formula & case & method & remark & mean static electronic polarizability [Å³] \\
\hline
gaseous ClO & name: chlorine monoxide & ωB97M-V without VV10//ωB97X-D3(BJ) & not checked against measurements & 3.08 \\
gaseous AsN & name: arsenic mononitride & ωB97M-V without VV10//ωB97X-D3(BJ) & not checked against measurements & 4.87 \\
gaseous Ge(NH2)4 & name: tetraaminogermane & ωB97M-V without VV10//ωB97X-D3(BJ) & not checked against measurements & 9.91 \\
gaseous GeMe3(OSiH3) & name: trimethyl(siloxy)germane & ωB97M-V without VV10//ωB97X-D3(BJ) & not checked against measurements & 14.4 \\
gaseous Sn(dmamp)2 & name: bis(1-dimethylamino-2-methyl-2-propoxo)tin & ωB97M-V without VV10//ωB97X-D3(BJ) & not checked against measurements & 31.8 \\
gaseous ZrCl2Br2 & name: dibromodichlorozirconium & ωB97M-V without VV10//ωB97X-D3(BJ) & not checked against measurements & 16.6 \\
gaseous BCl2(NEt2) & name: dichloro(diethylamino)borane & ωB97M-V without VV10//ωB97X-D3(BJ) & not checked against measurements & 14.9 \\
gaseous BCl2(StBu) & name: (tert-butanethiolato)dichloroborane & ωB97M-V without VV10//ωB97X-D3(BJ) & not checked against measurements & 17.0 \\